Computed values

| Crystal | System | Theory | Remark | Quadrupole coupling C_Q of ¹¹⁵In [MHz] |
|---|---|---|---|---|
| amorphous InGaZnO4 | In atom (bonded to 6 O; 3.95 Å from the defect) at an O vacancy holding one H (charge -1; as H on metal; the missing O was bonded to 2 Ga and 1 Zn; nearest metals Zn at 1.6 Å, Ga at 1.8 Å, Ga at 1.9 Å, Zn at 3.2 Å and In at 3.3 Å) | HSE06 on r2SCAN geometries | such values missed their lab check, which had only other elements; a learned potential made the glass; it may ionize in a larger cell; metals trap two of the electrons, and in HSE06 such forms are almost never as stable as charge +1 | -227 |